Calculated properties

| Compound | Symmetry | System | Theory | ΔE_rxn for hydrolytic decomposition yielding PH3 [eV per H₂O] |
|---|---|---|---|---|
| triclinic Be8Cd8Sn16BiP31 | P1, triclinic | anion: P | r²SCANh | -2.30 |